Simulation summary

We ran r2SCAN+U on monoclinic Mn₂HF₃ [P2₁/c, monoclinic] and found that its E_f is -2.17 eV/atom.
When rhombohedral GaIn₃S₄ [R3m, rhombohedral] is calculated with r2SCAN+rVV10, the D_calc is 4.48 g/cm³, the energy relative to competing phases is 27 meV atom⁻¹ and the cohesive energy Ec is 3.61 eV/atom.
We ran DFT-r2SCAN on orthorhombic Ca₂MgC₃O₉ [C222₁, orthorhombic] and found that its E_f is -2.32 eV/atom.
We ran DFT-HSE06 on HfTi5O12 [Cmmm] and found that its E_f is -3.24 eV/atom.
When tetragonal Al₄Cu [I4/mmm, tetragonal] is calculated with DFT-r2SCAN, the cell volume per atom is 14.8 Å³ per atom.
We ran r2SCAN+rVV10, with independent particles on triclinic In₆HgTe₄ [P1̄, triclinic] and found that its extinction coefficient k of the film at 193 nm is 1.92, its optical constant n of the film at a wavelength of 193 nm is 0.79 and its thickness needed to block 193 nm light to OD 3 is 60 nm.
When Ni3ZnN [Pm-3m] is calculated with phonons alone in r2SCAN, at 300 K, the electron MFP at 300 K from r²SCAN is 3.3 nm.
When orthorhombic AlMg₂SbN₄ [Pmn2₁, orthorhombic] (temperature: 300) is calculated with DFT-r2SCAN, the largest principal value of the r2SCAN BTE lattice thermal conductivity tensor at 300 K is 61.36 W/(m K), the direction-averaged phonon thermal conductivity of the isotopically pure crystal at 300 K from the Boltzmann transport equation with r2SCAN is 58.55 W/(m K), the Γ_4ph/Γ_total of heat-carrying phonons at 300 K (r2SCAN, BTE) is 1.9 %, the MFP below which phonons contribute 50% of κ_lat at 300 K (r²SCAN, BTE) is 379.2 nm, the lattice thermal conductivity along the a axis at 300 K from the Boltzmann transport equation with r2SCAN is 61.36 W/(m K) and the component of the lattice thermal conductivity tensor along b at 300 K (DFT-r2SCAN, BTE) is 47.14 W/(m K).
We ran phonons alone in PBEsol, at 300 K on ScSe [P63/mmc] and found that its electron mean free path at 300 K is 6.4 nm.
We ran DFT-HSE06 on tetragonal CoZnS₂ [P4̄m2, tetragonal] and found that its calculated smallest valence-to-conduction band separation at the same k-point is 3.19 eV.
We ran DFT-r2SCAN on tetragonal AlBP₂ [I4̄2d, tetragonal] and found that its calculated E_gap is 1.13 eV.
We ran DFT-r2SCAN on monoclinic SnGa₂MoTa₈ (111̄) [C2/c, monoclinic] and found that its E_surf is 2.40 J/m².
We ran DFT-r2SCAN on orthorhombic GaNi₂Ge [Pmm2, orthorhombic] and found that its cell volume per atom is 13.8 Å³ per atom.
We ran r2SCAN+rVV10 on the (111) surface of Ag2Ti2VO6(PO4) [C2] and found that its E_surf is 0.92 J/m².
We ran r2SCAN+U on Nd7Mo7O30 [R-3] (temperature: 300) (remark: without scattering by spins) and found that its largest principal value of the r2SCAN+U BTE lattice thermal conductivity tensor at 300 K is 1.84 W/(m K), its average lattice thermal conductivity of the isotopically pure crystal at 300 K (BTE, r2SCAN+U) is 1.81 W/(m K), its BTE-calculated LTC along the a axis at 300 K using r2SCAN+U is 1.79 W/(m K), its κ_lat,b (300 K, BTE, r²SCAN+U) is 1.79 W/(m K) and its phonon thermal conductivity in the c direction at 300 K from the BTE with r2SCAN+U force constants is 1.84 W/(m K).
We ran DFT-r2SCAN on rhombohedral Pd₃MgCa₂ [R3̄m, rhombohedral] and found that its E_f is -0.69 eV/atom.
When hexagonal NiHfSi [P6̄2m, hexagonal] is calculated with DFT-r2SCAN, the incompressibility is 180 GPa.
When Ag3AsS4 [I-42m] is calculated with DFT-HSE06, the calculated E_gap is 1.60 eV.
When triclinic NbMnO₄ [P1̄, triclinic] is calculated with r2SCAN+U, the rigidity modulus is 76 GPa and the Young's modulus (Y) is 198 GPa.
We ran DFT-r2SCAN on Cs5SnP3 [Pnma] and found that its D_calc is 4.04 g/cm³, its energy relative to competing phases is 15 meV atom⁻¹ and its cohesive energy Ec is 2.35 eV/atom.
We ran HSE06+D3 on triclinic GeTe₂Se₂S₆O₁₈F₆ [P1̄, triclinic] and found that its cell volume per atom is 16.6 Å³ per atom.
When tetragonal MoAgIO₆ [P4̄2₁m, tetragonal] is calculated with r2SCAN+rVV10, the cell volume per atom is 14.2 Å³ per atom.
We ran DFT-r2SCAN on the (110) surface of BaPbTi2O6 [I4mm] and found that its E_surf is 0.94 J/m².
We ran DFT-r2SCAN on trigonal V₂Ta₂Mg₂O₉ [P3̄c1, trigonal] and found that its D_calc is 6.71 g/cm³, its energy relative to competing phases is 14 meV atom⁻¹ and its cohesive energy Ec is 6.49 eV/atom.
We ran r2SCAN+U on monoclinic WVYLiO₆ [P2₁, monoclinic] and found that its rigidity modulus is 75 GPa and its Young's modulus (Y) is 191 GPa.
When monoclinic SnHgS [P2₁/m, monoclinic] is calculated with Boltzmann transport at a constant relaxation time (r2SCAN's bands fitted to HSE06's, with spin-orbit coupling), the (S²σ)_max for electron doping (CRTA, τ = 10 fs, T = 600 K) is 37.0 μW/(cm K²), the doping-optimised n-type power factor along the most favourable axis at 600 K for a 10 fs scattering time is 58.3 μW/(cm K²), the Seebeck coefficient S at 600 K and zero doping is 56 μV/K, the conductivity effective mass at an electron concentration of 10²⁰ cm⁻³ and 600 K is 0.29 m_0, the S (n-type, 10²⁰ cm⁻³, 600 K, constant τ) is -32 μV/K and the hole conductivity effective mass m*c (p = 10²⁰ cm⁻³, T = 600 K) is 0.17 m_0.
We ran r2SCAN+U on orthorhombic VTiTlO₅ [P2₁2₁2₁, orthorhombic] and found that its BTE-calculated LTC along the a axis at 300 K using r2SCAN+U is 1.26 W/(m K), its κ_lat,b (300 K, BTE, r²SCAN+U) is 2.25 W/(m K), its phonon thermal conductivity in the c direction at 300 K from the BTE with r2SCAN+U force constants is 0.39 W/(m K), its largest principal value of the r2SCAN+U BTE lattice thermal conductivity tensor at 300 K is 2.25 W/(m K), its phonon mean free path at 50% cumulative lattice thermal conductivity at 300 K (BTE, r2SCAN+U) is 1.5 nm and its average lattice thermal conductivity of the isotopically pure crystal at 300 K (BTE, r2SCAN+U) is 1.31 W/(m K).
When orthorhombic AlZrMgB₆ [Pbam, orthorhombic] is calculated with DFT-r2SCAN, the D_calc is 4.08 g/cm³, the cohesive energy Ec is 5.79 eV/atom and the DOS(EF) is 0.156 per eV per atom.
When orthorhombic BePtZr [Pnma, orthorhombic] is calculated with r2SCAN, for the best-conducting or the mean polarisation (remark: above a zero of ε1 at 0.89 eV that is too damped to count), the lowest plasmon excitation energy (polarization-averaged or polarized along the best-conducting direction) is 17.76 eV.
When Lu2Sn2O7 [Fd-3m] is calculated with a calculation of effective masses (r2SCAN on HSE06's structure, without spin-orbit coupling), the conduction-band density of states effective mass is 0.33 m_0, the density of states effective mass of holes mdh is 4.60 m_0, the average effective mass of holes is 1.89 m_0, the minimum energy separation to the next conduction band for states near the CBM is 1.93 eV, the lightest principal electron mass is 0.34 m_0 and the m*e along the heaviest axis is 0.34 m_0.
We ran r2SCAN+rVV10 on hexagonal WCrS₄ [P6̄m2, hexagonal] and found that its rigidity modulus is 36 GPa and its Young's modulus (Y) is 87 GPa.
We ran r2SCAN+rVV10 on orthorhombic VO₂F (vanadium dioxide fluoride) [Pnma, orthorhombic] and found that its cell volume per atom is 11.7 Å³ per atom.